With LDA on r²SCAN+rVV10 geometries, we obtain for an unsupported (101) thin film of I41/amd anatase TiO$_2$ with a thickness of 6 metal-atom layers (2×1 cell, bare, doped with 1 Hf for Ti per 39 Å² cell, dopants in the second cation layer) (remark: not checked against measurements) a solution energy (taking up monoclinic HfO2 and giving off rutile TiO2) of 0.473 eV per Hf and a change in E$_{vac}$(dopant side) − E$_{vac}$(far side) due to doping of 0.10 eV.

Calculations on a single H-WTe$_2$ sheet on a polar single sheet of Ga$_2$S$_3$ in the α-In$_2$Se$_3$ structure type (1×1 on 1×1 cells, the polar layer strained to fit, the polar layer's dipole towards H-WTe2, which lies on its fourfold side) with r²SCAN+rVV10 (remark: not checked against measurements) yield a K-point valence band edge referenced to the upper vacuum level of -4.892 eV, a layer 1 contribution to the VBM (layers counted from the bottom) of 0.00 %, a layer 2 contribution to the VBM (layers counted from the bottom) of 100 %, a K-point conduction-band minimum (CBM) measured from the upper-surface vacuum level of -3.710 eV, a CBM weight on layer 1 from the bottom of 0.00 % and a CBM weight on layer 2 from the bottom of 100 %.